A-type Gd₂O₃; LDA+U; calculated energy gap 3.7 eV [experiment: Gd2O3 (Ia-3): band gap 5.3 eV (approximate)]
t-HfO₂; optB88-vdW; formation energy -3.9 eV/atom [experiment: HfO2 (monoclinic, P21/c): formation enthalpy -1144.7 kJ/mol (298 K)]
WRuIrCo in Pmmm, -0.75% uniaxial strain along [100]; optB88-vdW; volume 14 Å³ per atom
InCuS₂ (indium copper sulfide) in P3m1, no. 156, at the lattice parameters of ScCuS₂; PBEsol; lowest optical phonon frequency at Γ (imaginary shown as negative) 81.89 cm-1
Na₂Hf₃Cl₈ (sodium hafnium chloride) in R3m, no. 160; rev-vdW-DF2; harmonic average of the effective mass of holes over crystal directions 2.127 mₑ
TeO3 in R-3c, +3.38% shear strain between [0001] and [11-20]; PBE; E(ε) − E(0) 5.886 meV/atom; tangential stress 4.396 GPa
InAlO₃ (indium aluminum oxide) in P6₃/mmc, no. 194; PBE0; calculated energy gap 4.7 eV
Cu₂InGaO₄ (copper indium gallium oxide) in Pmma, no. 51, uniaxially strained by +3% along [001]; PBE; largest Cu–ligand distance in the first coordination shell 1.864 Å; ⟨ε_⊥⟩ -0.726 %